Computed values

| crystal | symmetry | system | functional | result | observed |
|---|---|---|---|---|---|
| Nb3Mo5N8 | Cm, no. 8 | +1.6% uniaxial strain parallel to [100] | PBE | lattice parameter a 10.15 Å; cell length b 5.769 Å; lattice parameter c 5.717 Å; mass per unit volume 8.639 g/cm3; avg. NN distance r_NN 2.188 Å; shortest N–neighbor distance in the first coordination shell 2.172 Å | - |
| HfNb3Si4 | Pmmm, no. 47 | at 12 gigapascals | PBEsol | lattice parameter a 3.536 Å; cell length b 4.491 Å; lattice parameter c 7.456 Å; mass per unit volume 7.988 g/cm3; avg. NN distance r_NN 2.561 Å; shortest Si–neighbor distance in the first coordination shell 2.546 Å | - |
| BaPbHf2O6 | P4/mmm, no. 123 | - | PBE | lattice parameter a 4.174 Å; lattice parameter c 8.343 Å; mass per unit volume 9.112 g/cm3; avg. NN distance r_NN 2.255 Å | - |
| cubic pyrochlore Pb2Ta2O7 | - | at 6 gigapascals | PBE | lattice parameter a 10.68 Å; mass per unit volume 9.680 g/cm3; avg. NN distance r_NN 2.085 Å; shortest O–neighbor distance in the first coordination shell 1.999 Å; maximum first-shell bond length around oxygen 2.313 Å; (V − V_0)/V_0 -3.505 % | - |
| InGa2Al2Sb5 | R3m, no. 160 | -1% biaxial strain parallel to (0001) | PBE | lattice parameter a 4.413 Å; lattice parameter c 54.93 Å; mass per unit volume 4.930 g/cm3; avg. NN distance r_NN 2.703 Å; shortest Al–neighbor distance in the first coordination shell 2.685 Å; maximum first-shell bond length around aluminum 2.703 Å | - |
| V5CN4 | R-3m, no. 166 | - | r²SCAN | lattice parameter a 2.907 Å; lattice parameter c 35.60 Å; mass per unit volume 6.172 g/cm3; avg. NN distance r_NN 2.040 Å; shortest N–neighbor distance in the first coordination shell 2.040 Å; maximum first-shell bond length around nitrogen 2.109 Å | - |
| In2GaAlAs3P | Cm, no. 8 | - | PBEsol | lattice parameter a 13.64 Å; cell length b 4.118 Å; lattice parameter c 7.122 Å; mass per unit volume 4.907 g/cm3; avg. NN distance r_NN 2.453 Å; conventional-cell β 99.89 deg | - |
| MgGeN2 | P3m1, no. 156 | - | PBEsol | lattice parameter a 3.209 Å; lattice parameter c 5.369 Å; mass per unit volume 4.333 g/cm3; avg. NN distance r_NN 1.875 Å; shortest Ge–neighbor distance in the first coordination shell 1.758 Å; maximum first-shell bond length around germanium 1.997 Å | MgGeN2 (Pna21): density = 4.41 g/cm³ (X-ray density, X-ray powder diffraction) |
| alpha-CuInSe2 | - | -1% biaxial strain parallel to (001) | PBEsol | lattice parameter a 5.710 Å; lattice parameter c 11.76 Å; mass per unit volume 5.826 g/cm3; avg. NN distance r_NN 2.447 Å; shortest Cu–neighbor distance in the first coordination shell 2.391 Å; maximum first-shell bond length around copper 2.391 Å | unstrained CuInSe2 (chalcopyrite, I-42d): a = 5.782, c = 11.564 Å, density = 5.77 g/cm³ |
| Sc3AlN4 | C2/m, no. 12 | -2.4% biaxial strain parallel to (001) | PBEsol | lattice parameter a 9.990 Å; cell length b 3.018 Å; lattice parameter c 5.446 Å; mass per unit volume 4.460 g/cm3; avg. NN distance r_NN 2.113 Å; shortest Sc–neighbor distance in the first coordination shell 2.142 Å | - |
| ScAl2N3 | P3m1, no. 156 | - | PBEsol | lattice parameter a 3.193 Å; lattice parameter c 7.953 Å; mass per unit volume 3.333 g/cm3; avg. NN distance r_NN 1.925 Å | - |
| VRuO4 | Cmmm, no. 65 | -2.4% uniaxial strain parallel to [001] | PBE | lattice parameter a 6.621 Å; cell length b 6.724 Å; lattice parameter c 2.732 Å; mass per unit volume 5.898 g/cm3; avg. NN distance r_NN 1.920 Å; shortest V–neighbor distance in the first coordination shell 1.904 Å | - |
| Cd4ZnS3Se2 | R3m, no. 160 | - | r²SCAN | lattice parameter a 4.150 Å; lattice parameter c 51.42 Å; mass per unit volume 4.995 g/cm3; avg. NN distance r_NN 2.529 Å; shortest Se–neighbor distance in the first coordination shell 2.446 Å; maximum first-shell bond length around selenium 2.637 Å | - |
| BaSrRu2O6 | Imm2, no. 44 | at 20 gigapascals | PBEsol | lattice parameter a 5.403 Å; cell length b 7.638 Å; lattice parameter c 5.461 Å; mass per unit volume 7.708 g/cm3; avg. NN distance r_NN 2.039 Å; shortest O–neighbor distance in the first coordination shell 1.919 Å | - |
| MgZn3P2S | P4/mmm, no. 123 | - | r²SCAN | lattice parameter a 5.159 Å; lattice parameter c 4.905 Å; mass per unit volume 4.001 g/cm3; avg. NN distance r_NN 2.471 Å | - |
| Mo4S3Se3Te2 | P3m1, no. 156 | +2.4% biaxial strain parallel to (0001) | PBE+D3(BJ) | lattice parameter a 3.354 Å; lattice parameter c 25.21 Å; mass per unit volume 6.573 g/cm3; avg. NN distance r_NN 2.526 Å; shortest S–neighbor distance in the first coordination shell 2.441 Å; maximum first-shell bond length around sulfur 2.453 Å | - |
| PdCoSe2 | R-3m, no. 166 | +1.2% biaxial strain parallel to (0001) | PBE | lattice parameter a 3.430 Å; lattice parameter c 22.28 Å; mass per unit volume 7.091 g/cm3; avg. NN distance r_NN 2.380 Å; shortest Pd–neighbor distance in the first coordination shell 2.415 Å; maximum first-shell bond length around palladium 2.415 Å | - |
| GeSiO4 | P2_1, no. 4 | +2% biaxial strain parallel to (001) | LDA | lattice parameter a 4.991 Å; cell length b 5.018 Å; lattice parameter c 6.879 Å; mass per unit volume 3.175 g/cm3; avg. NN distance r_NN 1.657 Å; shortest O–neighbor distance in the first coordination shell 1.612 Å | - |
| Ni4As3Bi | Pmm2 | -1.5% uniaxial strain along [100] | PBE | lattice parameter a 3.701 Å; cell length b 5.152 Å; lattice parameter c 6.668 Å; mass per unit volume 8.729 g/cm3; avg. NN distance r_NN 2.456 Å; shortest As–neighbor distance in the first coordination shell 2.400 Å | - |
| Sr7CaTi8O24 | Pm-3m, no. 221 | - | PBE | lattice parameter a 7.869 Å; mass per unit volume 4.841 g/cm3; avg. NN distance r_NN 2.128 Å | - |
| PdTe2 | Pa-3 | - | rev-vdW-DF2 | lattice parameter a 6.652 Å; mass per unit volume 8.160 g/cm3; avg. NN distance r_NN 2.749 Å; shortest interatomic distance involving Pd 2.749 Å | PdTe2 (Cd(OH)2 (C6) type, P-3m1): density = 8.33 g/cm³ (single crystal, pycnometry) |
| Ba2HfPbO6 | P4/mmm | +2% biaxial strain in the (001) plane | PBE | lattice parameter a 4.357 Å; lattice parameter c 8.435 Å; mass per unit volume 7.845 g/cm3; avg. NN distance r_NN 2.306 Å; shortest Ba–neighbor distance in the first coordination shell 3.018 Å; maximum first-shell bond length around barium 3.081 Å | - |
| SnGeSe4 | P-3m1, no. 164 | -1% biaxial strain parallel to (0001) | r²SCAN+D3(BJ) | lattice parameter a 3.675 Å; lattice parameter c 12.44 Å; mass per unit volume 5.787 g/cm3; avg. NN distance r_NN 2.626 Å; shortest Se–neighbor distance in the first coordination shell 2.581 Å; maximum first-shell bond length around selenium 2.672 Å | - |
| Ge4SSe3 | Pm, no. 6 | at 6 gigapascals | rev-vdW-DF2 | lattice parameter a 4.076 Å; cell length b 3.777 Å; lattice parameter c 10.39 Å; mass per unit volume 5.810 g/cm3; avg. NN distance r_NN 2.514 Å | - |
| OsNi2Sn7 | Fmm2, no. 42 | - | PBE | lattice parameter a 9.462 Å; cell length b 13.39 Å; lattice parameter c 13.26 Å | - |
| K2Mg2SbBi | P4mm, no. 99 | - | PBE | lattice parameter a 4.890 Å; lattice parameter c 8.414 Å; mass per unit volume 3.777 g/cm3; avg. NN distance r_NN 3.204 Å | - |
| Sn2GeTe3 | P-3m1, no. 164 | +1.2% uniaxial strain parallel to [1-100] | LDA | lattice parameter a 4.307 Å; lattice parameter c 10.70 Å; mass per unit volume 6.745 g/cm3; avg. NN distance r_NN 3.027 Å; shortest Te–neighbor distance in the first coordination shell 2.955 Å; maximum first-shell bond length around tellurium 3.107 Å | - |
| Ti2PdNiSi4 | Pm, no. 6 | - | PBEsol | lattice parameter a 5.115 Å; cell length b 3.693 Å; lattice parameter c 5.983 Å; mass per unit volume 5.485 g/cm3; avg. NN distance r_NN 2.396 Å; conventional-cell β 91.50 deg | - |
| Tl2AgAsI6 | Fm-3m, no. 225 | at 2 gigapascals | PBE | lattice parameter a 11.36 Å; mass per unit volume 6.127 g/cm3; avg. NN distance r_NN 3.060 Å; average distance from the Tl site to its 12 nearest neighbors 4.017 Å | - |
| Au3Cu3Sn2 | Amm2, no. 38 | -1.5% uniaxial strain parallel to [010] | r²SCAN | lattice parameter a 4.316 Å; cell length b 6.072 Å; lattice parameter c 10.38 Å; mass per unit volume 12.45 g/cm3; avg. NN distance r_NN 2.658 Å; shortest Sn–neighbor distance in the first coordination shell 2.741 Å | - |
| Ga5AlSb6 | C222, no. 21 | -3% biaxial strain parallel to (001) | PBE | lattice parameter a 6.033 Å; cell length b 18.09 Å; lattice parameter c 6.376 Å; mass per unit volume 5.278 g/cm3; avg. NN distance r_NN 2.661 Å; shortest Al–neighbor distance in the first coordination shell 2.667 Å | - |
| AgBiSSe | P21/m | - | PBEsol | lattice parameter a 6.724 Å; cell length b 4.060 Å; lattice parameter c 7.026 Å; mass per unit volume 7.903 g/cm3; avg. NN distance r_NN 2.770 Å; conventional-cell β 110.4 deg | - |